Calculated properties

rhombohedral CaCd2Zn2Te5 (R3m) by DFT-r2SCAN => volume 34.0 Å³/atom
Ba3SnS4 (Pmm2), at 2 GPa by DFT-PBEsol => volume 27.7 Å³/atom
orthorhombic Cs2SnBrCl3I2 (Fmm2), (100) in-plane biaxial strain of +1% by DFT-r2SCAN => volume 38.1 Å³/atom
CsRb2Au3As2 (R-3m) by SCAN => volume 30.9 Å³/atom